Computed values

Formula, Case, Theory, Remark, Hf 4f7/2 XPS binding energy referred to the vacuum level of the surface before adsorption and calibrated to a single measured peak [eV]
"OH-terminated m-HfO2(-111) (terminal OH: 2.3 nm⁻², bridging OH: 2.3 nm⁻²)", "Hf atom (in ClHHfO; bonded to O and Cl, and to 2 O of the surface) of the adsorbed product of the step (O)2HfCl2* + H2O → (O)2HfCl(OH)* + HCl (earlier: HfCl4 binds at O-H and loses Cl as HCl, then the grafted group loses Cl as HCl to another O-H), coverage 0.76 per nm²", HSE06 ΔSCF on r2SCAN+rVV10 geometries, "its lab check passed, but had no case like this; its calibration, in a metal, may not carry over; the product may have lower forms; less sure for a transition metal in a compound", 21.77
α-cristobalite SiO2(101) surface with 4.9 single silanol groups per nm², "Hf atom (in Cl2HHfO2; bonded to 2 O and 2 Cl, and to 2 O of the surface) of the adsorbed product of the step O-HfCl3* + H2O2 → O-HfCl2(OOH)* + HCl (earlier: HfCl4 binds at O-H and loses Cl as HCl), coverage 0.61 per nm²", r2SCAN ΔSCF on r2SCAN+rVV10 geometries, "its lab check passed, but had no case like this; its calibration, in a metal, may not carry over; the product may have lower forms; less sure for a transition metal in a compound", 23.23